Simulation summary

RPBE predicts that a (100)-oriented surface of maslovite (BiPtTe) has an adsorption energy of H by RPBE of -0.15 eV, an adsorption energy of OH by RPBE of 0.75 eV and an adsorption energy of H less that of OH by RPBE of -0.90 eV.
r2SCAN+rVV10 gives orthorhombic LaMgI5 [#63] a density of 4.99 g/cm³, an energy above competing phases of 21 meV/atom and a cohesive energy of 3.42 eV/atom.
r2SCAN gives the (110) surface of Rb4OI2 [I4/mmm] a surface energy of 0.2 J/m².
r2SCAN predicts that the boron interstitial in hexagonal Co2Al5 [#194] has a binding energy of one added B atom of -1.67 eV, a volume that one added B atom takes up of 13.4 Å³ and a change of the cell's net moment with one B atom added of 0.00 μB.
r2SCAN+rVV10 predicts that orthorhombic Cs2HfO3 [#63] has a formation energy of -2.8 eV per atom.
r2SCAN gives orthorhombic SrAu2In2 [#62] a shear modulus of 21 GPa and a Young's modulus of 56 GPa.
r2SCAN predicts that cubic MgCo7Si16(110) [#225] (NM calculation) has a surface energy of 1.5 J/m².
HSE06 gives orthorhombic ZnAl2GeN4 [#31] a strongest Raman line above 50 cm⁻¹ in HSE06 of 774 cm⁻¹, a scattering efficiency of the strongest Raman line above 50 cm⁻¹ in HSE06 of 35.0 10⁻⁹ per cm and steradian, a scattering efficiency of all the Raman lines above 50 cm⁻¹, longitudinal ones aside, in HSE06 of 165.5 10⁻⁹ per cm and steradian, a share of the strongest Raman line in the spectrum's area, in HSE06 of 21 % and a highest vibration at Γ, without the longitudinal shift, in HSE06 of 808 cm⁻¹.